We ran PET-OMAD-S (machine-learned potential) on N2 Ti1 V3 (Imma, no. 74) and found that its mean atomic volume is 10.7 Å3/atom.